DFT results

According to PBEsol, Sn6PbSi3 (space group Cm) (-3% uniaxial strain along [100]) has a volume of 29.8 Å³ per atom.
As measured, NiAs (hexagonal, P63/mmc) has a formation enthalpy of -72 kJ/mol (298 K). At the revPBE level, hexagonal nickel monoarsenide (space group P63/mmc, No. 194) (input structure: wurtzite (B4)) shows a formation energy of 0.14 eV per atom.